DFT results

formula	space group	system	method	remark	result
Hf2CrIr	P4/mmm	-	AM05	-	magnetic moment per atom 0.2 μB/atom
Pd8GaTe2 (010)	P-1	12.0 Å film	PBEsol	-	calculated electronic band gap 0.0 eV
Sr2Au4ZnGe3	P-4m2	neutral Ge vacancy (4-fold site), 30-atom cell	r2SCAN	-	mean outward displacement of first-shell atoms from the defect site 0.077 Å; maximum atomic displacement in the host lattice 0.156 Å
CsCrTe2 (11-20)	R-3m	8.3 Å film	MS0	doubtful: it includes the strain energy of another functional's geometry	surface energy 0.3 J/m^2
Fe6ZrGe4 (0001)	R-3m	6.6 Å film	r2SCAN	not the ground state	surface energy 1.5 J/m^2
Al27Cu2Ni16	R3m	far pair	HISS	doubtful: it includes the strain energy of another functional's geometry	pairwise interaction energy ΔE_int (positive = repulsive) 0.017 eV
Mn3Fe2Co2	R3m	-	MACE-MPA-0 (machine-learned potential)	without LO-TO splitting	highest-frequency Γ mode without LO–TO splitting 249 cm-1
MnCrF5	C2/c	substitutional cadmium on the chromium site (Cd(Cr)), 25% Cd	r2SCAN	-	lattice parameter a 8.638 Å; b lattice parameter 6.325 Å; c-axis lattice parameter 7.495 Å; average distance from the dopant site to its 6 nearest neighbors 2.182 Å; per-atom volume change ΔV/V0 2.337 %